First-principles data

Li2MgSi (P-43m, #215), (210) face by r²SCAN -> γ_surf 0.89 J m⁻²
μ-Nb6Fe7 by r²SCAN -> density ρ 8.37 g/cm^3, formation energy with respect to competing phases -6 meV atom⁻¹, atomisation energy per atom 5.51 eV atom⁻¹, N(EF) 0.80 per eV per atom
Li5Zr3S8 (R-3m, #166) by r²SCAN -> density ρ 3.30 g/cm^3, formation energy with respect to competing phases 16 meV atom⁻¹, atomisation energy per atom 4.76 eV atom⁻¹, N(EF) 0.28 per eV per atom
TiO(SO4) (Pnma, #62) by r2SCAN, harmonic -> r2SCAN-calculated lowest optical vibrational frequency at Γ (minus sign for imaginary modes) -87 1/cm, max. phonon frequency at q = 0 (r2SCAN, without NAC) 1267 1/cm, lowest phonon frequency at cell-doubling wave vectors from r2SCAN (negative values denote imaginary modes) -88 1/cm, frequency of the leading phonon instability in r²SCAN (negative, 0 if no mode is unstable) -88 1/cm, phonon cutoff frequency from r2SCAN 1284 1/cm
CoRh2O4 (Fd-3m, #227) by HSE -> formation energy -1.15 eV atom⁻¹
HgBeTe2 (I-42d, #122) by HSE -> calculated direct band gap 1.91 eV
Ti2VO6 (P42/mnm, #136) by r2SCAN+U -> ideal shear strength on the (001) plane along the a axis 19.53 GPa, shear strain at peak stress 25 %
Ti2Sn3 (Cmce, #64) by r2SCAN+DMFT at 600 K with a fixed double counting, paramagnetic -> DMFT-calculated electronic gap of the paramagnet 0.0 eV, correlation-induced mass enhancement calculated with DMFT 1.16, linear specific-heat coefficient γ (DMFT, per f.u.) 6.5 mJ/(mol K²), maximum DMFT instantaneous local moment √⟨m_z²⟩ 1.63 μ_B, largest PM-state long-lived site magnetic moment along one axis calculated with DMFT 0.14 μ_B
Ba3Ti3O8 (P4/mmm, #123) by r²SCAN -> formation energy -3.25 eV atom⁻¹
Cr2Ga (I4/mmm, #139), (103) face by r²SCAN -> electron work function 4.73 eV
NaSrAsS4 (Ama2) by a photovoltaic cell's simulation (drift-diffusion, with HSE06's gap and AMSET on r2SCAN's bands) -> optical-to-electrical conversion efficiency under 405 nm laser irradiation 11.4 %, FF (laser, λ = 405 nm) 51 %, zero-bias spectral responsivity (SR) at a laser wavelength of 405 nm 105 mA/W, open-circuit voltage under 405 nm laser illumination 2.13 V
MnNi2 (Cmmm) by r²SCAN -> anisotropy field μ0H_A (self-consistent r2SCAN) 0.4 T, hardness parameter κ from self-consistent r2SCAN calculations 0.33, (BH)max upper limit (r2SCAN, self-consistent) 366 kJ/m³, magnetization μ_0M (r2SCAN) 1.65 T